Simulation summary

Compound, System, Theory, Remark, ¹⁷O quadrupole coupling C_Q (eQV_zz/h) [MHz], Electric-field-gradient (EFG) asymmetry η
low-density amorphous InGaZnO₄ (5.53 g/cm³), "O atom (bonded to 2 In and 2 Zn; 2.51 Å from the defect) at an O vacancy holding two H (charge +2; as one H on metal and a hydroxyl; the missing O was bonded to 2 In and 2 Zn; nearest metals In at 1.9 Å, In at 2.1 Å, Zn at 2.4 Å, Zn at 3.1 Å and Ga at 3.6 Å)", DFT (r2SCAN), such values missed their lab check; a learned potential made the glass, -2.40, 0.71